First-principles data

Zr3N4 in R-3m by r2SCAN meta-GGA (remark: without LO-TO splitting) => highest Γ-point phonon frequency 683 cm⁻¹
Li2SrSnTe4 in I-42m by BLYP (remark: doubtful: it relaxed to a cell whose proportions differ from the given one's by over 8%) => V/N 36.0 Å³ per atom
tetragonal ordered Sn$_{0.5}$Ge$_{0.5}$O$_{2}$ in I$\bar{4}$m2, biaxially strained by +2% in the (001) plane, cell otherwise fixed by rigid-ion Morse (force field) => strain energy 13.74 meV atom⁻¹, average in-plane stress (σ$_{xx}$ + σ$_{yy}$)/2 (tensile > 0) 8.866 GPa
GaAsSe4 in P-42c by r2SCAN+D3(BJ) => frequency of the lowest Γ-point optical mode (negative values denote imaginary frequencies) 46.68 cm⁻¹